PET-MAD-S 1.6+D3(BJ) (machine-learned potential) predicts that Cs2NaLiGe2F12 in C2 has a polycrystalline transverse sound velocity of 1.784 km/s and a ΘD (elastic) of 229.5 K.

DFT-HSE06 predicts that the point defect As_Si in γ-Nb5Si3 (1 out of 12) has a substitution energy E_sub of -0.14 eV.

DFT-PBEsol gives the (001) surface of NaHg in Cmcm (5.1 Å film) an avg. NN distance rNN of 3.048 Å, a distance between the top and bottom atomic planes of the slab of 3.463 Å and a minimum distance between any two atoms of 2.929 Å.

r²SCAN+SOC gives the neutral point defect V_Ge (next to 1 Ge and 3 Si) in SnGeSi4 in P3m1 (36-site supercell) an average DOS within approximately ±0.4 eV of the Fermi level of 0.157 states/eV per atom.

MS0 gives the neutral point defect V_Sn in ZrRuFeSn in F-43m (32-atom supercell, referenced to the pure elements) (remark: doubtful: it includes the strain energy of another functional's geometry) a formation energy E_f of 5.61 eV.

DFT-r2SCAN predicts that a (11-20) slab of Ti2GaN (thickness: approx. 9 Å, indexing: ordered cell, substitution: Zr for outermost Ti) (remark: doubtful) has an electron work function of 3.23 eV.

DFT-HSE06 predicts that PbCd3S4 in Pm has a cell length a of 7.082 Å, a b lattice parameter of 4.201 Å and a unit cell dimension c of 7.436 Å.

DFT-PBEsol gives the point defect Sb_Ge in KGeH3 in P21/m (1 out of 6) (remark: doubtful) a largest single-site spin moment (m_max) of 0.032 μ_B.

DFT-PBEsol predicts that the (110) face of Li2CaBr4 in C2/m (8.1 Å slab) has an electron affinity (EA) of 2.57 eV.

HISS gives the neutral point defect Al_Sn in Pt9AlSn2 in P4/mmm (24-site supercell) an average DOS within approximately ±0.4 eV of the Fermi level of 0.370 states/eV per atom.

r²SCAN+SOC gives the (100) face of CaPtPdGa2 in P4/nmm (8.2 Å slab) a computed band-gap energy of 0.00 eV.

DFT-HSE06 predicts that the (111) face of antifluorite Mg2C (12.5 Å slab) has a computed Eg^dir of 1.373 eV.

MS-B86bl gives the point defect Ni_Cu in BaCu2Si in R-3m (1 out of 16) an average DOS within approximately ±0.4 eV of the Fermi level of 0.435 states/eV per atom.

vdW-DF3-opt2 gives a sheet of In4Se3S a computed max. energy gap near EF of 1.456 eV and a computed ε(lowest unoccupied) − ε(highest occupied) of 1.456 eV.

DFT-r2SCAN predicts that Ba3LaMg10Si6 in I4mm has a formation energy per atom of -0.33 eV per atom.

MGGAC predicts that the point defect Cd_Mg (next to 4 Mg and 12 Ni) in Mg3YNi8 in R3m (1 out of 12) has an average DOS within approximately ±0.4 eV of the Fermi level of 0.852 states/eV per atom.

DFT-PBEsol gives Y4BiTe2S in Imma an average DOS within approximately ±0.4 eV of the Fermi level of 0.462 states/eV per atom.

r²SCAN+rVV10 predicts that the point defect Rh_In in In2Ge2O7 in Fd-3m (1 out of 8) has a net spin magnetic moment per cell of 2 μ_B and a largest single-site spin moment (m_max) of 1.312 μ_B.

rev-vdW-DF2 predicts that the (010) face of Mg5VRh6 in Cmmm (19.4 Å slab) has an electron work function of 4.15 eV.

rev-vdW-DF2+SOC gives the (100) surface of CrAs2 in C2/m (3.8 Å film) (remark: doubtful: it includes the strain energy of another functional's geometry) an E_surf of 1.04 J m-2.

DFT-PBEsol predicts that the (101) surface of Pt2Ni5 in I4/mmm (7.9 Å film) has an average DOS within approximately ±0.2 eV of the Fermi level of 1.808 states/eV per atom, a spin polarisation of the electronic states near the Fermi level of -66.33 % and a largest single-site spin moment (m_max) of 0.837 μ_B.

DFT-PBEsol predicts that the point defect Hf_Cu in Cu2Al3 in P-3m1 (1 out of 12) (remark: doubtful) has a substitution energy E_sub of 1.68 eV.

DFT-HSE06 gives the (010) face of Ba2CaF6 in Immm (5.9 Å slab) an electron affinity (EA) of 1.81 eV.

DFT-HSE06 predicts that the (110) face of Y2SbTe in P4/mmm (18.3 Å slab) (remark: doubtful) has an average DOS within approximately ±0.2 eV of the Fermi level of 0.302 states/eV per atom.

HSEsol predicts that the (11-20) surface of MgSc2N in P63/mmc (8.0 Å film) has an electron work function of 3.31 eV.

WC predicts that the (010) face of VAu in P21/m (4.1 Å slab) has an average DOS within approximately ±0.2 eV of the Fermi level of 0.554 states/eV per atom.

DFT-HSE06 gives the (010) face of Mg2HgS3 in Fdd2 (6.1 Å slab) an avg. NN distance rNN of 2.393 Å, a distance between the top and bottom atomic planes of the slab of 4.168 Å and a minimum distance between any two atoms of 2.368 Å.

GLLB-SC gives SnHgS2 in P-3m1 a reciprocal of the direction-averaged inverse hole effective mass of 0.599 m_0.

DFT-r2SCAN predicts that the (001) face of Pt2Cu in Cmcm (7.7 Å slab) has an avg. NN distance rNN of 2.650 Å, a distance between the top and bottom atomic planes of the slab of 5.707 Å and a minimum distance between any two atoms of 2.622 Å.

optPBE-vdW gives CsRbIn2Br4 in C2 a reciprocal of the direction-averaged inverse hole effective mass of 0.693 m_0.

DFT-HSE06 predicts that the (110) face of TaPd2Cu in P4/mmm (4.0 Å slab) has an average DOS within approximately ±0.2 eV of the Fermi level of 0.527 states/eV per atom.

r²SCAN+SOC gives Cd substituting for In (next to 1 P and 3 Sb) in InGaPSb in Cm (1 in 9) a substitution energy E_sub of 0.53 eV.